First-principles data

otherwise adsorbate-free GaAs(110) surface, reaction SH* → S* + H* (decomposition of an adsorbed fragment; the group's H moves to a surface As atom that is bonded to its site) at two bonded surface atoms (Ga-SH and As-H), lateral cell area of 1.35 nm² by r2SCAN+rVV10 → R(H-As) in the transition-state geometry, new bond 1.61 angstrom, d(S–H) at the TS (bond cleaved) 2.19 angstrom, lower bound on the size of the imaginary frequency along the reaction coordinate at the TS 768 1/cm